Calculated properties

We ran r2SCAN ΔSCF on r2SCAN+rVV10 geometries on a C atom (bonded to H and 2 C; 3.0 Å above the adsorbate-free surface's top heavy atom) of adsorbed Pt(MeCp)Me3 (with a ligand detached from its metal) on pristine AlN (10-10) facet (θ = 1.08 nm⁻²) (remark: not checked against measurements; partly dissociated, with a bond stretched by over 18%) and found that its core-level C 1s binding-energy shift (relative to C bonded to H, 2 C and Pt in gaseous Pt(MeCp)Me3, 1.41, 1.43 and 2.33 Å from its heavy neighbours) is -1.04 eV, its initial-state part of the C 1s shift (relative to C bonded to H, 2 C and Pt in gaseous Pt(MeCp)Me3, 1.41, 1.43 and 2.33 Å from its heavy neighbours) is 0.20 eV and its final-state (screening) part of the C 1s shift (relative to C bonded to H, 2 C and Pt in gaseous Pt(MeCp)Me3, 1.41, 1.43 and 2.33 Å from its heavy neighbours) is -1.24 eV.

When a C atom (in C5H4; bonded to 2 C, and to 3 Ru of the surface) of the adsorbed product of the step C5H5* → C5H4* + H* (earlier: Cp is adsorbed alone) on clean Ru(0001) surface (θ = 0.99 nm⁻²) is calculated with RPBE ΔSCF on r2SCAN+rVV10 geometries (remark: not checked against measurements; the product may have lower forms), the core-level C 1s binding-energy shift (relative to C bonded to H and 2 C in gaseous CpH, C-C 1.35 to 1.46 Å, after adding the adsorbate-free surface's work function) is -1.59 eV.